We ran r2SCAN on charge-compensated La/Sc co-doped polar orthorhombic ZrO₂ (Pca2_1) with La on 3.12% and Sc on 3.12% of cation sites and vacancies on 1.56% of O sites (zero stress, single Zr₃₀LaScO₆₃ SQS, single domain, axis 1 ∥ long axis, axis 3 ∥ P (fluorite reference)) (remark: not checked against measurements) and found that its elastic stiffness C11 is 338 GPa, its elastic stiffness C22 is 361 GPa, its elastic stiffness C33 is 364 GPa, its elastic stiffness C23 is 118 GPa, its elastic stiffness C13 is 101 GPa and its elastic stiffness C12 is 129 GPa.
We ran PBEsol on Pca2₁ HfO₂ with Al on 6.25% and W on 3.12% of the cation sites (zero stress, single Hf₂₉Al₂WO₆₄ SQS, single domain, axis 1 ∥ long axis, axis 3 ∥ P (fluorite reference)) (remark: not checked against measurements) and found that its elastic stiffness C11 is 328 GPa, its elastic stiffness C22 is 381 GPa, its elastic stiffness C33 is 382 GPa, its elastic stiffness C23 is 126 GPa, its elastic stiffness C13 is 96 GPa and its elastic stiffness C12 is 123 GPa.
When polar orthorhombic (Pca21) Hf0.75Zr0.25O2 with Ti on 3.12% of the cation sites (stress-free, one quasi-random Hf23Zr8TiO64 cell, single domain, axis 1 the long one and 3 along the polarization as counted from fluorite) is calculated with PBEsol (remark: not checked against measurements), the elastic stiffness C11 is 371 GPa, the elastic stiffness C22 is 389 GPa, the elastic stiffness C33 is 379 GPa, the elastic stiffness C23 is 126 GPa, the elastic stiffness C13 is 109 GPa and the elastic stiffness C12 is 144 GPa.
We ran r2SCAN on polar orthorhombic (Pca21) Hf₀.₇₅Zr₀.₂₅O₂ with Ca on 3.12% of the cation sites and compensating vacancies on 1.56% of the O sites (zero stress, single Hf₂₃Zr₈CaO₆₃ SQS, single domain, axis 1 ∥ long axis, axis 3 ∥ P (fluorite reference)) (remark: not checked against measurements) and found that its elastic stiffness C11 is 366 GPa, its elastic stiffness C22 is 392 GPa, its elastic stiffness C33 is 392 GPa, its elastic stiffness C23 is 129 GPa, its elastic stiffness C13 is 111 GPa and its elastic stiffness C12 is 142 GPa.
When Pca2₁ Hf₀.₅Zr₀.₅O₂ with Sc on 12.5% and Mo on 6.25% of the cation sites (zero stress, single Hf₁₃Zr₁₃Sc₄Mo₂O₆₄ SQS, single domain, axis 1 ∥ long axis, axis 3 ∥ P (fluorite reference)) is calculated with r²SCAN+rVV10 (remark: not checked against measurements), the elastic stiffness C11 is 323 GPa, the elastic stiffness C22 is 366 GPa, the elastic stiffness C33 is 368 GPa, the elastic stiffness C23 is 115 GPa, the elastic stiffness C13 is 88 GPa and the elastic stiffness C12 is 118 GPa.
We ran HSE06 on Pca2₁ HfO₂ with Mg on 6.25% and W on 6.25% of the cation sites (zero stress, single Hf₂₈Mg₂W₂O₆₄ SQS, single domain, axis 1 ∥ long axis, axis 3 ∥ P (fluorite reference)) (remark: not checked against measurements) and found that its elastic stiffness C11 is 305 GPa, its elastic stiffness C22 is 392 GPa, its elastic stiffness C33 is 389 GPa, its elastic stiffness C23 is 121 GPa, its elastic stiffness C13 is 78 GPa and its elastic stiffness C12 is 115 GPa.